First-principles data

We ran HSE06 on monoclinic GaInSc6N8 [No. 5] (remark: doubtful: it includes the strain energy of another functional's geometry) and found that its Sc3InN4–Sc3GaN4 mixing energy (C2/c endmembers as reference) is 7.456 meV per atom.
When tetragonal NiMo4Ta5(1 1 0) [No. 123] (film 6.8 angstroms in thickness) is calculated with r2SCAN, the average nearest-neighbor distance is 2.680 Å, the separation of the film's two opposite outermost atomic planes is 4.551 Å and the closest atom–atom distance is 2.529 Å.
We ran r2SCAN on a neutral Cl vacancy (1-fold site) in Cs2TlCl5 [I4mm] (32-atom cell) and found that its M_tot per cell is 1 μ_B and its max. atomic spin moment m_s is 0.243 μ_B.
We ran r2SCAN on a V_{Ni}⁰ center in tetragonal Al3Ni2Ta [No. 123] (24-atom supercell) and found that its electronic density of states near the Fermi level (within about 0.4 eV) is 0.346 states/eV per atom.
We ran BEEF-vdW on monoclinic IrLaO4(0 0 1) [No. 14] (film 11.1 angstroms in thickness) and found that its electronic density of states near the Fermi level (within about 0.2 eV) is 0.581 states/eV per atom.
We ran HSE06 on a (11-20) film of Zr2InN (about 10 Å thick (on the ordered crystal's own axes), with Ga for the outermost In) and found that its calculated E_g is 0.00 eV.
When a two-dimensional (2D) nanosheet of triclinic Sb2SeTe2 [No. 2] (layer count 1) is calculated with r2SCAN+D3(BJ), the E_vac − E_VBM is 5.20 eV.
We ran r2SCAN+SOC on a V_{Sc}⁰ center (next to 3 Al, 7 Ga and 3 Pt) in monoclinic AlGa3Pt2Sc2 [No. 8] (32-atom supercell) and found that its electronic density of states near the Fermi level (within about 0.4 eV) is 0.436 states/eV per atom.
We ran HSE06 on corundum-type titanium sesquioxide [No. 167] (remark: doubtful) and found that its calculated E_g is 0.43 eV. In experiments on it, the band gap is 0.2 eV (corundum, 298 K).
We ran SevenNet-0+D3(BJ) (machine-learned potential) on monoclinic Cd2K2F2BrCl3 [No. 6] and found that its formation energy per atom is -1.86 eV per atom.
We ran r2SCAN on a V_{Rh}⁰ center (site 2 of 2) in tetragonal AlPtRh2 [No. 119] (32-atom supercell) and found that its electronic density of states near the Fermi level (within about 0.4 eV) is 0.852 states/eV per atom.
When a Zn_{Au} center in cubic GaCr4AuS8 [No. 216] (1-in-4 replacement) is calculated with r2SCAN (remark: not the ground state), the substitution energy is -1.44 eV.
When CaF2-type uranium dinitride(1 1 1) (film 18.1 angstroms in thickness) is calculated with PBEsol, the calculated smallest valence-to-conduction band gap at the same k-point is 0.904 eV.
When a Nb_{Ti} center in tetragonal Ti4O5 [No. 87] (1-in-16 replacement) is calculated with r2SCAN+SOC (remark: doubtful: it includes the strain energy of another functional's geometry), the substitution energy is 1.80 eV.
When tetragonal Ni3Pt(1 0 0) [No. 139] (film 9.0 angstroms in thickness) is calculated with optB88-vdW, the electronic density of states near the Fermi level (within about 0.2 eV) is 1.666 states/eV per atom, the spin polarisation of the electronic states near the Fermi level is -68.60 % and the max. atomic spin moment m_s is 0.736 μ_B.
We ran r2SCAN on Sc substituting for Zr in Zr4AuAs [P4/mcc] (1 in 16) and found that its electronic density of states near the Fermi level (within about 0.4 eV) is 0.771 states/eV per atom.